Computed values

An O atom (bonded to 1 Ga and 3 Zn at 1.84 to 2.14 Å) in amorphous InGaZnO4 (defect-free, melt-quenched sample 3) was studied in r2SCAN with semicore states (remark: such values missed their lab check; a learned potential made the glass), where its ¹⁷O quadrupolar coupling constant C_Q equals -3.90 MHz.